DFT results

We ran r²SCAN+rVV10 on a cubic Li₃IrPd₄Cd₄In₄(331) slab in Fm3̄m and found that its specific surface energy is 1.22 J/m².
When the (100) surface of FeNiP in Pnma is calculated with r²SCAN, the specific surface energy is 1.41 J/m².
When a triclinic CrTe₇O₁₆(11̄0) slab in P1 is calculated with r²SCAN, the specific surface energy is 0.51 J/m².
We ran r²SCAN on a monoclinic Ag₂HgGeSeS₃(110) slab in Cm and found that its specific surface energy is 0.30 J/m².
We ran r²SCAN on a monoclinic Zr₂Mo₂C₃(001) slab in C2/m and found that its specific surface energy is 2.26 J/m².
When an orthorhombic PtGeO₄(110) slab in Cmmm is calculated with r²SCAN, the specific surface energy is 1.70 J/m².
We ran r²SCAN on an orthorhombic MgZn₄O₅(120) slab in Pna2₁ and found that its specific surface energy is 1.19 J/m².
We ran r²SCAN+rVV10 on a rhombohedral YZnAsS(0001) slab in R3m (remark: may be polar) and found that its specific surface energy is 1.03 J/m².
When a monoclinic Co₄Sc₃Cr₂V₃O₁₆(010) slab in P2₁ is calculated with r²SCAN, the specific surface energy is 1.32 J/m².
When the (21-31) surface of ThCo2Be3Al6 in P6/mmm (no spin) is calculated with r²SCAN, the specific surface energy is 1.76 J/m².
We ran r²SCAN+rVV10 on an orthorhombic BaLa₃Ga₄(001) slab in Pmmn and found that its specific surface energy is 0.29 J/m².
When a half-Heusler LiZnN(110) slab is calculated with r²SCAN, the specific surface energy is 1.17 J/m².
When a monoclinic Fe₂Cr₄O₁₅(111) slab in C2 is calculated with r²SCAN+U+rVV10, the specific surface energy is 0.44 J/m².
When the (021) surface of Cu16Ta9Nb6WO48 in C2 is calculated with r²SCAN, the specific surface energy is 0.69 J/m².
When an orthorhombic Ge₉Sb₂(001) slab in Pmma is calculated with r²SCAN, the specific surface energy is 0.48 J/m².
When a monoclinic Cu₇BeGe(201) slab in Cm is calculated with r²SCAN, the specific surface energy is 1.49 J/m².